DFT-LDA predicts that antimony at the silicon position (8-fold site) in CaNi₄Si₆ [I-42m] (1 in 18) (remark: doubtful: it includes the strain energy of another functional's geometry) has a substitutional energy of 1.23 eV. r²SCAN gives IrPt₃ [Pm-3m] a density of states within about 0.4 eV of the Fermi energy of 1.350 states/eV per atom. r2SCAN+D3(BJ) predicts that titanium at the tantalum position (site 1 of 2) in 6R-tantalum disulfide (1 in 8) has a lattice parameter a of 3.345 Å, a c-axis lattice parameter of 35.69 Å, an avg. dopant–NN distance (6 neighbors) of 2.427 Å and an atomic volume change ΔΩ/Ω_0 of 0.012 %. GGA-PBEsol gives the (110) facet of Hg2CuTi-type Mn₂CoGe (8.0 Å film) (remark: doubtful: the run may have ended in a false, metastable or unconverged electronic or spin state) a total magnetic moment per atom of 1.16 μB/atom. r²SCAN predicts that aluminum at the germanium position (next to 2 Ge and 2 Si) in Sn₂Ge₃Si₇ [Cm] (1 in 9) has a substitutional energy of 0.35 eV. r²SCAN gives SrCaWO₅ [P1] a Θ_D (elastic) of 292.8 K. r²SCAN gives a neutral carbon-on-nitrogen antisite defect (site 3 of 3) in Hf₆CN₅ [P2/m] (24-atom cell, from the pure elements) a defect formation energy of 1.13 eV. r²SCAN gives the (110) surface of Ta2Ir2AlSb [I-42d] (10.7 Å film) a mean nearest-neighbour (NN) spacing of 2.565 Å, a film thickness t from the outermost nuclear positions of 9.206 Å and a shortest interatomic distance of 2.487 Å. GGA-PBEsol predicts that ZrAuAl2 [Cmcm] has a density of states within about 0.2 eV of the Fermi energy of 0.644 states/eV per atom, an isotropic shear modulus μ (Hill approximation) of 52.47 GPa, a Young's modulus (Voigt–Reuss–Hill average) of 138.8 GPa, an isotropic Poisson ratio (VRH) of 0.323, a polycrystalline longitudinal sound velocity of 4.973 km s⁻¹ and a transverse elastic wave velocity in the polycrystal of 2.543 km s⁻¹. PET-OMat-S (machine-learned potential) predicts that copper at the tantalum position (site 2 of 2) in 4Hb-tantalum diselenide [P6₃/mmc] (1 in 12) (remark: doubtful: it includes the strain energy of another functional's geometry) has a substitutional energy of 2.97 eV. TM gives lead at the gallium position (next to 3 As and 1 P) in Ga₇P₄As₃ [Imm2] (1 in 14) (remark: doubtful: it includes the strain energy of another functional's geometry) a substitutional energy of 2.12 eV. r²SCAN predicts that a neutral Ni vacancy (next to 4 Fe, 4 Mn and 4 Ni) in Mn2Fe3Ni3 [P4mm] (32-atom cell, from the pure elements) has a defect formation energy of 2.17 eV.